## Cr2 N5 Ti3 (#12), +1.6% (010) biaxial strain
GGA-PBEsol results
longest center-to-vertex distance in the Ti coordination polyhedron: 2.177 Å
relative change in the (010) interplanar spacing: -0.652 %

## O2 Ti1 (#62)
GGA-PBE results
longest center-to-vertex distance in the Ti coordination polyhedron: 1.994 Å

## Cl3 I3 Ti2 (#38), under uniaxial strain of -0.5% in the [100] direction
PBE+D3(BJ) results
longest center-to-vertex distance in the Ti coordination polyhedron: 3.015 Å
mean ε_trans: 0.084 %

## NbTi3O8 (P2/m), +1% biaxial strain in the (010) plane
GGA-PBEsol results
longest center-to-vertex distance in the Ti coordination polyhedron: 2.027 Å
relative change in the (010) interplanar spacing: -0.696 %

## O4 Ti1 Zr1 (#65)
GGA-PBE results
longest center-to-vertex distance in the Ti coordination polyhedron: 2.011 Å

## O4 Ru1 Ti1 (#14), at 2.5 GPa
GGA-PBEsol results
longest center-to-vertex distance in the Ti coordination polyhedron: 2.033 Å
volume change: -0.889 %

## N2 Nb1 Ti1 (#12), under uniaxial strain of +1.6% in the [100] direction
DFT-LDA results
longest center-to-vertex distance in the Ti coordination polyhedron: 2.147 Å
mean ε_trans: -0.456 %

## O6 Si2 Ti1 (#21), +1.5% (001) biaxial strain
GGA-PBEsol results
longest center-to-vertex distance in the Ti coordination polyhedron: 1.805 Å
relative change in the (001) interplanar spacing: -1.890 %

## TiSi (Cmmm), +2% uniaxial strain along [100]
GGA-PBE results
longest center-to-vertex distance in the Ti coordination polyhedron: 2.806 Å
mean ε_trans: -0.866 %

## Hf1 Si8 Ti7 (#69), +1% (100) biaxial strain
r2SCAN meta-GGA results
longest center-to-vertex distance in the Ti coordination polyhedron: 2.910 Å
relative change in the (100) interplanar spacing: -0.956 %

## Ba1 O6 Pb1 Ti2 (#44), -0.5% (001) biaxial strain
GGA-PBE results
longest center-to-vertex distance in the Ti coordination polyhedron: 2.005 Å
relative change in the (001) interplanar spacing: 0.307 %

## Hf1 N1 Ti1 (#65), under uniaxial strain of +1.2% in the [010] direction
GGA-PBEsol results
longest center-to-vertex distance in the Ti coordination polyhedron: 2.091 Å
mean ε_trans: -0.266 %